According to HSE06 hybrid DFT, free-standing 2H-MoSe₂ monolayer with Ag at the Mo site (remark: such values missed their lab check) has a transition level above valence band (+1/0) of 0.29 eV, a transition level below conduction band (+1/0) of 1.69 eV, a transition level relative to the vacuum level (+1/0) of -5.43 eV, a transition level above valence band (0/-1) of 1.34 eV, a transition level below conduction band (0/-1) of 0.64 eV and a transition level relative to the vacuum level (0/-1) of -4.39 eV.
At the r2SCAN meta-GGA level, an As–Cl defect pair (As_Si–Cl_C) in 4H-carborundum (C_h plus Si_h, net spin 0 μB at charge +2, 1 μB at charge +1, metastable at charge +2) (remark: depends on the cell's size; such values missed their lab check) shows an emission width at 0 K (hole capture at charge +1) of 0.47 eV.
At the ωB97X-D3(BJ) level, the gas-phase reaction Mo(cyclo[CH2CHCHCHCHCHCH])(CO)2 + Si(OH)(OSiH3)3 → MoH(OSi(OSiH3)3)(cyclo[CH2CHCHCHCHCHCH])(CO)2 (second reactant: a molecular model of a lone silanol; surface modeled: silica) shows a Hirshfeld charge on the Mo in the first reactant of 0.37 e, a H-O distance (reacting bond in the second reactant) of 0.96 Å and a H-O Mayer bond order (reacting bond in the second reactant) of 0.93.
According to HISS, a near-interfacial In DB backed by one O and two P in the Al₂O₃/InP(001) heterostructure (In-terminated substrate) (0.4 Å into the InP from interface 2, the lower cation-terminated (001) face of InP against Al2O3, total charge 0, reaction: In-H + H′2 → In-H′ + HH′) (remark: one path at one site in one model; not checked against measurements) has a forward barrier of 0.77 eV.
At the r2SCAN meta-GGA level, an Y–H defect pair (Y_Zr–Hᵢ) in ordered Hf₀.₅Zr₀.₅O₂ [Pc] (-2 charge state, polar o-phase, Hf and Zr ordered on alternate (001) planes) shows a Bader charge of O (one atom 1.9 Å from the defect's centre) of -1.34 e, a Bader charge of O (one atom 2.0 Å from the defect's centre) of -1.33 e, a Bader charge of O (one atom 2.3 Å from the defect's centre) of -1.33 e, a Bader charge of O (one atom 2.5 Å from the defect's centre) of -1.32 e, a Bader charge of Zr (one atom 2.6 Å from the defect's centre) of 2.60 e and a Bader charge of Hf (one atom 2.6 Å from the defect's centre) of 2.59 e.
At the r2SCAN meta-GGA level, Au on the Al site (Au_Al) in Ta₂AlC [P6₃/mmc] shows a magnetic moment of Au of 0 μB, a relaxation volume of 3.3 Å³, a shortest Au-Ta distance of 2.88 Å and a shortest Au-Al distance of 2.99 Å.
At the HSE06 hybrid DFT level, a F–F defect pair (F_O–F_O) in C-type yttrium sesquioxide (charge +1, spin 1/2, about C1 symmetry, nucleus: O with 4 Y at 2.22 to 2.33 Å, 4.23 Å from the atom with the most spin) (remark: this charge is never the stable one) shows an isotropic ¹⁷O hyperfine coupling a of -11.8 MHz, an axial ¹⁷O hyperfine coupling b (A∥ = a + 2b) of -2.15 MHz, a quadrupole coupling eQVzz/h of ¹⁷O of -0.66 MHz, a field-gradient asymmetry η of 0.70, a net spin on the atom (in its Voronoi cell) of 0.043 electrons and a net s spin on the atom (in its PAW sphere) of 0.001 electrons.
At the r²SCAN with semicore states level, an O atom (bonded to 3 In at 2.09 to 2.14 Å) in glassy In₂O₃ (quenched sample no. 7, free of defects) (remark: such values missed their lab check; a learned potential made the glass) shows a quadrupole coupling C_Q of ¹⁷O of 4.15 MHz.
At the DFT (PBEsol) level, N diffusion along the coincidence interface of Rh(111) with N-terminated wurtzite AlN(000-1) (matched at 4:3 surface cells, rotated by 30°, AlN strained by -0.1% and -0.1%) (remark: the same calculation in r2SCAN missed its lab check; an idealized interface) shows a segregation energy from its most stable site in bulk Rh (negative if bound) of -0.30 eV.
According to r²SCAN ΔSCF on r²SCAN+rVV10 geometries, an F atom (bonded to 2 Hf of the surface; F-surface Hf 2.04 to 2.53 Å) of the adsorbed product of the step WF5* → WF4* + F* (earlier: WF6 dissociates at its bond to F) on clean (1̄11)-oriented monoclinic HfO₂ surface (coverage = 0.76/nm2) (remark: its lab check passed, but had no case like this; the product may have lower forms) has a core-level F 1s binding energy (from the vacuum level of the adsorbate-free surface, calibrated to one measured line) of 689.28 eV.
At the PBEsol on r²SCAN geometries level, Na migration by the vacancy mechanism in OsAl [Pm-3m] (on Os's site, paired with a vacancy of Os) (remark: the same calculation in r2SCAN missed its lab check; an upper bound) shows an activation energy of diffusion at a fixed vacancy concentration of 2.67 eV.
According to r2SCAN meta-GGA, mode I cleavage on (111) in WSi₂ (tungsten silicide) [I4/mmm] (C11b phase, cleavage between adjacent Si layers, interlayer spacing 0.37 Å) has a density of broken bonds of 43.4 per nm² and a longitudinal elastic stiffness along the plane's normal of 511 GPa.
At the HSE06 ΔSCF level, an Al atom (bonded to 3 O at 1.72 to 1.87 Å and 1 N at 1.82 Å; bonded to the added N; 2.0 Å into the amorphous Al2O3 from the interface) at an O vacancy with added N (charge -1; 1.8 Å into the amorphous Al2O3 from the interface) in a stack of all-amorphous Al₂O₃-on-InGaZnO₄ stack (remark: atoms' shifts narrowly missed their lab check; one small model of the interface; the frozen core made Al's shifts 12% off in test molecules) shows a core-level Al 2p binding-energy shift (relative to the mean line inside the amorphous Al2O3 without the defect) of -1.22 eV.
According to r2SCAN meta-GGA, vacancy-compensated Ho-doped HfO₂ (monoclinic, P21/c) with 6.25% Ho on cation sites and 1.56% vacancies on O sites (no applied stress, one SQS realization with cell contents Hf₃₀Ho₂O₆₃) (remark: not checked against measurements) has an energy relative to the polar Pca21 phase of -52.3 meV per formula unit.
At the RPBE level, Bi located at the Σ5 (001) twist grain boundary of fcc Cu (solute coverage of one atom per 0.64 nm²) (remark: the same calculation in r2SCAN missed its lab check) shows a segregation energy from a substitutional site in bulk Cu (negative if bound) (most stable site) of -0.93 eV.
At the HSE06 on r²SCAN geometries level, an O atom (bonded to 1 In, 2 Ga and 1 Zn; 3.43 Å from the defect) at interstitial H (charge +1; as a hydroxyl; nearest metals Zn at 2.5 Å, Ga at 2.6 Å, In at 2.6 Å, In at 2.7 Å and In at 2.7 Å) in amorphous mixed oxide of indium, gallium and zinc in the atomic proportions 2:3:1 (remark: such values missed their lab check; a learned potential made the glass) shows a quadrupole coupling C_Q of ¹⁷O of 2.72 MHz.
At the HSE06 on r²SCAN+rVV10 geometries level, vacancy-compensated La-doped Pca2₁ ZrO₂, La on 6.25% of cation sites and vacancies on 1.56% of O sites (biaxially strained (-2%) (111) film, single Zr₃₀La₂O₆₃ SQS, coherent polarization reversal by exchange of the polar and nonpolar spacer layers) (remark: not checked against measurements) shows a switching barrier of 37.8 meV per formula unit.
According to r²SCAN ΔSCF on HSE06 geometries, a C atom (bonded to 3 Si at 1.79 to 1.81 Å; 2.8 Å from the defect's centre; 0.8 Å into the 4H-SiC from the interface) at C on Si's site (charge -1; spin moment 1 μB; 2.3 Å into the 4H-SiC from the interface) in a stack of SiO₂ layer on the 4H-SiC(11̄00) surface (remark: atoms' shifts narrowly missed their lab check; one small model of the interface; the mean of any spin-split line) has a core-level C 1s binding-energy shift (relative to the same atom without the defect) of -2.43 eV.
At the optB88-vdW//rev-vdW-DF2 level, the reaction NiCp(NO)(g) + SiH4(g) → NiSi(s) + 4/5 CpH(g) + CO(g) + 3/5 H2(g) + NH3(g) (remark: this method missed its lab check, putting depositions too far uphill) shows an electronic reaction energy of -2.75 eV, a reaction free energy with each gas at 1 bar (200 °C) of -3.58 eV, a reaction free energy with each gas at 1 bar (300 °C) of -3.78 eV and a reaction free energy with each gas at 1 bar (400 °C) of -3.97 eV.
At the RPBE level, Pt [Fm-3m] (in tension along [100], other stresses relaxed) (remark: sensitive to the electronic smearing; past the first instability in r2SCAN) shows a true tensile stress (at 22.5% tensile strain) of 23.7 GPa, a true tensile stress (at 25% tensile strain) of 24.4 GPa, a true tensile stress (at 27.5% tensile strain) of 24.9 GPa, a true tensile stress (at 30% tensile strain) of 25.0 GPa, a true tensile stress (at 32.5% tensile strain) of 24.9 GPa and a true tensile stress (at 35% tensile strain) of 24.7 GPa.
At the LAK on r²SCAN geometries level, a Zn atom (neighbours O at 1.91, 1.94, 2.02 and 2.12 Å; nearest metal Ga at 2.81 Å; 6.9 Å from the defect) at an O vacancy holding one H (charge 0; as H on metal; the missing O was bonded to 1 Ga and 2 Zn; nearest metals Ga at 1.7 Å, Zn at 2.8 Å, Zn at 2.8 Å, In at 3.0 Å and In at 3.6 Å) in low-density amorphous structure of InGaZnO₄ at 4.75 grams per cubic centimetre (remark: a learned potential made the glass; this form is never the stable one in HSE06) shows a net s spin on the atom (in its PAW sphere) of 0.004 electrons, a net p spin on the atom (in its PAW sphere) of 0.004 electrons and a net d spin on the atom (in its PAW sphere) of 0.004 electrons.
According to r2SCAN meta-GGA, an Al vacancy near the interface of SiO2 on the polar faces of Al0.25Ga0.75N (0.6 Å into the Al0.25Ga0.75N from interface 1, the metal face, (0001), of Al0.25Ga0.75N against SiO2, at a site bonded to 3 N + 1 O) (remark: one site in one model; includes a wider rearrangement of the stack; the same calculation in HSE06 missed its lab check) has a transition level above valence band of Al0.25Ga0.75N (+2/-1) of 1.01 eV.
According to PBE0-D3(BJ)/SMD//B3LYP-D4, the aqueous cleavage of the Ti-O bond of TiF3-OSi(OH)3 (a cluster model of a silicate of Ti) by HF2⁻ (3 further explicit waters, etchant at 1 mol/L, a path on which the metal first binds the new group) (remark: this method missed its lab check; includes the metal's uptake of water; the metal may hold too few waters; forms with a further bridge, which can be much lower, were left out) has a Gibbs energy of the fourth transition state relative to the separated reactants (Ti-O breaks, 25 °C) of -45.6 kJ/mol and a Gibbs energy of the product complex relative to the separated reactants (25 °C) of -74.5 kJ/mol.
According to RPBE ΔSCF on r²SCAN+rVV10 geometries, a C atom (in C5MoO5; bonded to O and Mo, and to 3 Ni of the surface; one of 3 alike) of reacted Mo(CO)6 (split into C5MoO5 (on Ni) and CO (on Ni)) on bare (111)-oriented nickel surface (coverage = 1.20/nm2) (remark: not checked against measurements; other products may be lower) has a core-level C 1s binding-energy shift (relative to C bonded to O and Mo in gaseous hexacarbonylmolybdenum, after adding the adsorbate-free surface's work function) of -2.97 eV.